We ran HSE12s on tetragonal Cr$_{2}$Rh$_{3}$Zn (P4/mmm, No. 123) and found that its magnetic moment is 1.06 Bohr magnetons per atom.
We ran r²SCAN+D4 on the (0 1 0) monoclinic Cd$_{2}$ORb$_{2}$Se$_{2}$ surface (C2/m, No. 12) (8.5 Å thick layer) (remark: doubtful: it includes the strain energy of another functional's geometry) and found that its surface formation energy is 0.50 J m⁻².
We ran PBEsol+DMFT on a thin film exposing the (110) face of SnTi$_{2}$V (slab thickness of about 12 Å, surface indexed in the ordered cell) and found that its largest persistent d-electron local moment in the paramagnet is 0.972 μB, its maximum equal-time d-shell moment is 2.186 μB and its quasiparticle mass enhancement 1/Z is 1.432.
When triclinic BaGa$_{2}$Ni$_{3}$ (P$\bar{1}$, No. 2) is calculated with SevenNet-l3i5 (machine-learned potential) (remark: doubtful), the compression modulus is 46 GPa.
When the (010) surface of MgCdHgS3 (Imm2) (10.3 Å film) is calculated with GGA-PBEsol, the surface formation energy is 0.43 J m⁻².
When hexagonal Ga$_{4}$Mg$_{7}$ (P$\bar{6}$m2, No. 187) is calculated with r²SCAN+SOC, the density of electronic states g(E) within roughly 0.4 eV on either side of the Fermi level is 0.278 states/eV per atom.
We ran r²SCAN on a thin film exposing the (110) face of Cu$_{2}$RuY$_{8}$ (slab thickness of about 10 Å, surface indexed in the ordered cell) and found that its density of electronic states g(E) within roughly 0.2 eV on either side of the Fermi level is 1.072 states/eV per atom.
We ran HSE12 on the (10-10) surface of Hf2GaN (P63/mmc) (11.0 Å film) and found that its calculated bandgap energy is 0.00 eV.
When neutral interstitial N in orthorhombic ordered Zr$_{0.75}$Ti$_{0.25}$N (Cmmm, No. 65) (calculated in a cell of 32 atoms) is calculated with r²SCAN+SOC, the density of electronic states g(E) within roughly 0.4 eV on either side of the Fermi level is 0.331 states/eV per atom.
When monoclinic ordered Cu$_{2}$ZnSn$_{0.5}$Ge$_{0.5}$Se$_{4}$ (C2, No. 5) is calculated with HSEsol, the calculated bandgap energy is 0.77 eV.
When a neutral interstitial H atom in hexagonal CaNi$_{5}$ (P6/mmm, No. 191) (Ni-rich environment, 36 atoms per supercell) is calculated with r²SCAN+rVV10 (remark: doubtful: it includes the strain energy of another functional's geometry), the defect formation enthalpy ΔH$_{f}$ is -0.20 eV.
In the lab, undoped AgAlO2 (β, cristobalite type) shows a band gap of 2.95 eV. When Se incorporated on the Ag sublattice in 2H-AgAlO$_{2}$ (1 of 8 replaced) is calculated with HSE, the calculated max. energy gap near E$_{F}$ is 1.616 eV and the calculated energy gap between occupied and unoccupied states is 0.000 eV.